Calculated properties

At the N12 level, a nanosheet of SnSiTe₃ in P3̄1m, #162 (1 layer) shows a work function of 4.57 eV.
According to r²SCAN, a (001) slab of CsYbI₃ in Pnma, #62 (16.6 Å film) has a surface energy of 0.21 J/m2.
At the r²SCAN level, ordered Ta₀.₅Nb₀.₅N in P3̄m1, #164 shows a formation energy of -1.13 eV/atom.
According to r²SCAN, MgLa₂FeO₆ in R3̄, #148 has a largest spin moment on one atom of 3.377 μB.
At the GGA-PBEsol level, a Cu_Au center in Pt₆AuSn in P4/mmm, #123 (1 in 4) shows a substitution energy of -0.49 eV.
According to PET-OMat-S (machine-learned potential), LaYBi₂ in R3̄m, #166 has a bulk modulus of 49 GPa.
According to HSE06, a (112̄0) slab of KCaBr₃ (potassium calcium bromide) in R3̄, #148 (7.6 Å film) has a theoretical smallest direct gap of 5.491 eV.
At the LDA level, a (100) slab of TaGa₂Al in I4/mmm, #139 (15.2 Å film) shows a work function of 4.47 eV.
At the HSE06 level, Fe substituting for Si (site 2 of 2) in kyanite (Al2SiO5) in P-1 (1 in 4) shows a theoretical widest gap near the Fermi level of 2.589 eV, a theoretical gap between filled and empty levels of 1.779 eV, a net spin moment of the cell of 4 μB and a largest spin moment on one atom of 3.450 μB. Experimentally, undoped Al2SiO5 (kyanite, P-1) has a band gap of 9.4 eV (300 K, normal-incidence specular reflectance).
At the GGA-PBEsol level, ordered Ba₀.₅Sr₀.₅TaIr in P4mm, #99 shows a volume of 25.8 Å³/atom.
At the r2SCAN+D3(BJ) level, a neutral Ti vacancy in BaLaTi2O6 in P4/mmm (30-atom cell, from the pure elements) shows a formation energy of 6.93 eV.
According to GGA-PBEsol, a (112̄0) slab of SmTlSe₂ in R3̄m, #166 (4.2 Å film) has a density of states within about 0.2 eV of the Fermi level of 2.243 states/eV per atom, a spin polarisation near the Fermi level of 91.19 % and a largest spin moment on one atom of 5.343 μB.
At the GGA-PBEsol level, MgPb2SSe2 in Imm2 shows a mean electron effective mass of 0.20 m_e.
According to LDA, a nanosheet of InSbTe₃ in Pnma, #62 (1 layer) has a theoretical smallest direct gap of 0.882 eV.
According to SG4, a Zn_Ga center (4-fold site) in Ba₂CuGa₃Ge₄ in C222, #21 (1 in 9) has a density of states within about 0.4 eV of the Fermi level of 0.303 states/eV per atom.
At the r2SCAN+rVV10+SOC level, a (112̄0) slab of SrLaIr₂Ga₂ in P3̄m1, #164 (4.3 Å film) (remark: doubtful) shows a density of states within about 0.2 eV of the Fermi level of 0.553 states/eV per atom.
At the MACE-MPA-0 (machine-learned potential) level, a neutral Li interstitial in Li2MgTiO4 in I-4m2 (40-atom cell, from the pure elements) shows a formation energy of -0.06 eV.
At the MACE-MPA-0 (machine-learned potential) level, MnBeTe₂ in Cm, #8 (remark: not the ground state) shows a volume of 27.6 Å³/atom.
According to HSE06, ordered ZnSn₀.₅Si₀.₂₅Ge₀.₂₅N₂ in Pm, #6 has a median energy of the optical transitions of 8.622 eV.
According to GGA-PBEsol, WNi₃Ru in Cm, #8 has a volume of 12.0 Å³/atom.
At the rVV10 level, a nanosheet of CoSeBr in C2/m, #12 (2 layers) shows an electron affinity of 4.90 eV.
At the GGA-PBEsol level, CrIr₂ in P6̄2m, #189 (remark: without LO-TO splitting) shows a highest zone-center phonon frequency of 335 cm-1.
At the rev-vdW-DF2 level, Pd2InGa in P63/mmc (remark: doubtful: it includes the strain energy of another functional's geometry) shows a formation energy of -0.55 eV/atom.
According to HSEsol, DyTl in Pm-3m has a density of states within about 0.2 eV of the Fermi level of 3.545 states/eV per atom, a spin polarisation near the Fermi level of -84.65 % and a largest spin moment on one atom of 4.910 μB.